Task: estimate the r2SCAN+D3(BJ) result for tetragonal K3CsH4 [I4/mmm] (remark: without LO-TO splitting).
Answer: top zone-centre optical mode 723 cm^-1